[GGA-PBEsol] TiGe (space group P4/mmm, #123): calculated band-gap energy = 0.0 eV